Calculated properties

Q: What does ωB97M-V/SMD//B3LYP-D4 with no outer waters give for [Zn(C2H7NO)(OH)(H2O)]⁺ in aqueous solution (distorted tetrahedral, singlet, ligand bound by 1 alcohol OH and 1 amine N, protonated at coordinated alcohol O; ligand, in any protonation state: ethanolamine)?
A: The Wiberg bond order from Zn to the ligand's amine N is 0.20, the Wiberg bond order from Zn to the ligand's alcohol OH is 0.10, the Wiberg bond order from Zn to hydroxide is 0.29 and the Wiberg bond order from Zn to water is 0.12.